Calculated properties

Within r²SCAN+rVV10//rev-vdW-DF2, CH3NH* → CH3N* + H* on Si-terminated HfSi(210) (b < c < a) (remark: not checked against measurements) is found to have a reaction energy for separately adsorbed reactants and products of -0.66 eV. Within PBEsol, a single In adatom at a B step (with a triangular microfacet) of Cu(111) (remark: the same calculation in r2SCAN+rVV10 missed its lab check on metal adatoms) is found to have an atomic adsorption energy at the ascending step edge, relative to the free atom (negative if bound) of -3.501 eV. Ga_Al–Ge_Al in AlN (charge 0, spin 1/2, about Cs symmetry, nucleus: Ge with 4 N at 1.96 to 1.99 Å, part of the defect and with the most spin) was studied in r²SCAN on HSE06 geometries (remark: this charge is never the stable one), where its C_Q(⁷³Ge) equals 15.9 MHz and its N↑ − N↓ in the atom's Voronoi cell equals 0.272 electrons. The point defect Zn_i in ordered Ga0.875Al0.125As in No. 216 (ordered alloy) was studied in HSE06 (remark: a lower state may be missing; spin-orbit coupling matters here, and is left out; a charge may not be stable; this method missed its lab check), where its double donor level (+1/+2) above E_v equals 1.07 eV, its double donor level (+1/+2) below E_c equals 0.42 eV, its donor level (0/+1) above E_v equals 1.10 eV and its donor ionization energy (0/+1) equals 0.39 eV. an extra Rh atom in H-free amorphous silicon oxycarbide with 9% C (averaged over the lowest-energy site in each cell) was studied in r²SCAN+rVV10 on r²SCAN geometries (remark: not checked against measurements; the glass is a bond-switching model), where its double donor level (+1/+2) above E_v equals 0.23 eV, its donor level (0/+1) above E_v equals 2.12 eV and its acceptor ionization energy (-1/0) equals 3.04 eV. Within HSE06, the point defect Ti_B in cubic BN (charge -1, spin 1, about Td symmetry, nucleus: N with 4 B at 1.53 to 1.57 Å, 4.0 Å from the atom with the most spin, mean of 12 alike) is found to have a ¹⁴N isotropic hyperfine coupling constant of 1.10 MHz, a ¹⁴N anisotropic hyperfine constant b (A∥ = a + 2b) of 0.12 MHz, a quadrupolar coupling constant C_Q for nitrogen-14 of -0.57 MHz, a nuclear quadrupole coupling asymmetry η of 0.03, a N↑ − N↓ in the atom's Voronoi cell of 0.003 electrons and a spin-up minus spin-down s occupation in the atom's PAW sphere of 0.001 electrons. Ir on Ga's site in zinc-blende GaP in F-43m (in its lowest form at each charge) was studied in DD-r²SCAN (remark: the spin is unsure; not checked against measurements), where its donor level (0/+1) above E_v equals 0.72 eV, its pressure coefficient of the energy separation from the VBM up to the (+1/0) level equals -14 meV/GPa and its rate of change with pressure of E_C − E_T for the (+1/0) level equals -4 meV/GPa. Within r²SCAN on HSE06 geometries, Al_Ga–Fe_Ga in beta-Ga2O3 in No. 12 (charge +1, spin 2, on the Ga site with 6 O at a mean 2.00 Å and the Ga site with 6 O at a mean 2.00 Å, about C1 symmetry, nucleus: O with 1 Fe at 1.86 Å, 1 Ga at 1.90 Å and 1 Al at 1.99 Å, 1.86 Å from the atom with the most spin) (remark: the ground state is unsure) is found to have a N↑ − N↓ in the atom's Voronoi cell of 0.097 electrons. (10-11) cleavage of VSi2 in No. 180 (C40 structure, corrugated cleavage plane with the two sides interlocking by 0.03 Å, Si-terminated on both sides) was studied in RPBE on rescaled r²SCAN geometries (remark: not checked against measurements; may be of another magnetic state), where its relaxed work of separation W_sep in the 1×1 surface cell (both surfaces combined) equals 3.74 J m-2. Within rev-vdW-DF2, the N adatom on Mo(100) (1.3 nitrogen atoms per square nanometre, energetically most favourable site) (remark: run without spin, though it may be magnetic) is found to have a N vibrational frequency (lowest of three modes, frozen lattice) of 383 cm⁻¹, a second lowest of the three N normal-mode frequencies in a rigid host of 385 cm⁻¹ and a N vibrational frequency (highest of three modes, frozen lattice) of 487 cm⁻¹. An In atom (bonded to 6 O at 2.12 to 2.47 Å; bonded to the added O; 0.5 Å into the amorphous InGaZn4O7 from the interface) at interstitial O (charge -2; 0.3 Å into the amorphous Al2O3 from the interface) in a stack of amorphous Al2O3 on amorphous InGaZn4O7 was studied in HSE06 ΔSCF (remark: atoms' shifts narrowly missed their lab check; one small model of the interface; includes a wider rearrangement of the stack; atoms move off their sites), where its In 3d core-level shift relative to the same atom in the defect-free structure equals -0.28 eV. HfS2 in No. 164 (1T phase) was studied in optB88-vdW, where its unit cell dimension a equals 3.640 Å and its c-axis lattice parameter equals 5.887 Å. the aqueous-phase reaction between HF2⁻ and SiH(OSiH3)2–OSiH3 (hydrogen silsesquioxane cluster model) that breaks the Si–O bond (plus 3 explicit H2O, etchant conc. 1 M, proceeding associatively) was studied in ωB97M-V/SMD//B3LYP-D4 (remark: this method missed its lab check), where its reactant complex (RC) electronic energy relative to infinitely separated reactants equals -26.6 kJ mol⁻¹, its electronic energy of INT1 (adduct) relative to the isolated reactants equals -38.7 kJ mol⁻¹, its TS2 electronic energy (2 × H transfer, vs. free reactants) equals -16.1 kJ mol⁻¹, its relative electronic energy of the second intermediate (adduct, separated reactants set to zero) equals -32.5 kJ mol⁻¹, its electronic energy change from the isolated reactants to intermediate 3 (adduct) equals -31.4 kJ mol⁻¹ and its ΔE_el of the Si–O bond-breaking transition state TS3 vs. separated reactants equals -27.3 kJ mol⁻¹. C_i–N_i in Si (spin state with total moment 1 μB for defect charge 0 and 0 μB for defect charge -1) was studied in r2SCAN (remark: this method missed its lab check), where its acceptor ionization energy (-1/0) equals 0.61 eV and its acceptor level (-1/0) below E_c equals 0.16 eV. Within LC-ωPBE-D3(BJ)/SMD//B3LYP-D4 with no outer waters and a literature proton hydration energy, the aqueous-phase conversion of [Sr(C6H5O2)(H2O)7]⁺ to [Sr(C6H4O2)(H2O)6] with release of H2O and H⁺ (ligand, in any protonation state: catecholate) (remark: the same calculation in ωB97M-V/SMD missed its lab check; the method's mean absolute error on like measurements is 4.1 log units) is found to have a pKa (25 °C) of 12.7. Within PBEsol with a finer k-mesh on r²SCAN+rVV10 geometries, a wurtzite Al0.67Sc0.33N(0001) film sandwiched between two Pt(111) electrodes under short-circuit boundary conditions (8 cation planes thick, ordered alloy with zigzag chains of the rarer cation, fcc Pt strained to fit the film, abrupt single-domain model, with Ru in place of the metal of the electrode's first plane at its top interface, at the bottom electrode) (remark: the same calculation in r2SCAN+rVV10 missed its lab check; an electrode reconstructed; includes any change in the interface's bonding) is found to have a Δφ_Bn on switching P from pointing toward the electrode to pointing away from it of -0.39 eV. Within HSE06, Ag_Zn–V_Zn in ZnO (spin state with total moment 2 μB for defect charge +1 and 1 μB for defect charge 0) (remark: the spin is unsure; the carrier changes its orbital on the way; from an extrapolated curve; such barriers missed their lab check, and real ones can be far lower) is found to have a Marcus activation energy for electron capture by the defect in charge state +1 of 0.98 eV and a Marcus barrier for hole capture in charge state 0 of 0.08 eV. Within HSE06, the point defect Pt_Al in alpha-Al2O3 (ground-state structure at each charge state q) (remark: the supercell may bias an open shell's anisotropy; not checked against measurements) is found to have a biaxial strain coefficient of the formation energy, (001) plane, tensile strain positive, charge state q = 0 of -231 meV/%, a minimum ∂E_form/∂ε over orientations, uniaxial tension along [100] with lateral relaxation, charge state 0 of -114 meV/% and a strain sensitivity of the defect formation energy under [100] uniaxial tensile stress, signed maximum over orientations (q = 0) of -48 meV/%. Within r²SCAN on HSE06 geometries, the point defect Pt_Hf in ordered Hf0.5Zr0.5O2 in No. 7 (polar orthorhombic phase, Hf and Zr in alternate (001) planes, charge -1, spin 1/2, about C1 symmetry, nucleus: Zr with 7 O at 2.03 to 2.28 Å, 3.22 Å from the atom with the most spin) (remark: not checked against measurements) is found to have a quadrupolar coupling constant of ⁹¹Zr of -32.7 MHz. V_O near the a-HfO2/1L-WSe2 interface (6.3 Å into the amorphous HfO2 from interface 1, total charge 0, reaction: among the atoms of the O vacancy + H2, a step that breaks Hf-O, Hf-O, Hf-O and Hf-H and forms Hf-H and Hf-O) was studied in HISS (remark: one path at one site in one model; not checked against measurements), where its FS energy referenced to the separated reactants, neutral site and gas-phase H2 equals -1.29 eV. Within LAK on r²SCAN geometries, a Zn atom (bonded to 3 O; to 4 O without the defect; 1.52 Å from the defect) at an O vacancy (charge 0; the missing O was bonded to 1 In, 1 Ga and 1 Zn; nearest metals Zn at 1.5 Å, In at 1.6 Å, Ga at 2.6 Å, Ga at 3.3 Å and In at 3.7 Å) in amorphous InGaZnO4 generated with a cooling rate of 3 K/ps (remark: such values missed their lab check; a learned potential made the glass) is found to have a ⁶⁷Zn C_Q of 26.8 MHz. the C_Si substitutional defect near the nitrided SiO2/4H-SiC(11-20) interface (4H-SiC side of interface 1, 2.3 Å deep, C_3N_1 site) was studied in HSE06 (remark: one site in one model; one charge is only metastable; this method missed its lab check), where its E(0/-1) − E_V, with E_V of amorphous SiO2 equals 5.98 eV, its separation between the amorphous SiO2 conduction-band edge and the 0/-1 trap level, E_C − E_t equals 1.49 eV, its position of the 0/-2 charge transition level relative to the valence-band maximum of 4H-SiC equals 3.40 eV, its 0/-2 transition level below the CBM of 4H-SiC equals -0.27 eV, its E(0/-2) − E_V, with E_V of amorphous SiO2 equals 5.94 eV and its separation between the amorphous SiO2 conduction-band edge and the 0/-2 trap level, E_C − E_t equals 1.53 eV. Within optB88-vdW//rev-vdW-DF2, an adlayer of CH on the Al-terminated (10-11) surface of Ni2Al3 (surface cell area 1.21 nm²) (remark: not checked against measurements; the surface itself rearranges) is found to have an adsorbate formation energy averaged over the layer, 9.9 nm⁻², with chemical potentials set by CH4(g) and H2(g) of 1.14 eV and an adsorbate formation energy averaged over the layer, 10.8 nm⁻², with chemical potentials set by CH4(g) and H2(g) of 1.29 eV. Within r²SCAN+rVV10, 2H-WS2:Mn (P63/mmc, [Mn] = 7.7×10²⁰ cm⁻³, 4.17% of W sites) (bulk layered crystal, periodic array of neutral dopants, at the undoped r2SCAN+rVV10 lattice, site symmetry mm2) (remark: not checked against measurements; another form is close in energy, and other methods may prefer it) is found to have an average linear lattice strain if the cell were allowed to relax of -0.083 %, a c-axis lattice strain upon cell relaxation of -0.193 %, an eigenstrain perpendicular to the c axis of -0.027 %, a relative change in lattice parameter per unit dopant concentration of -1.08 Å3 and a calculated lattice-strain contribution to the doping-induced band gap change of -0.010 eV.